With DD-PBE0 on HSE06 geometries, we obtain for aluminum-site potassium in wurtzite AlN (charge -1, spin 1/2, about Cs symmetry, nucleus: N with 4 Al at 1.86 to 1.90 Å, 2.73 Å from the atom with the most spin, mean of 2 alike) an isotropic ¹⁴N hyperfine coupling a of 4.62 MHz, an axial ¹⁴N hyperfine coupling b (A∥ = a + 2b) of 2.66 MHz, a quadrupole coupling eQVzz/h of ¹⁴N of -0.23 MHz and a net spin on the atom (in its Voronoi cell) of 0.045 electrons.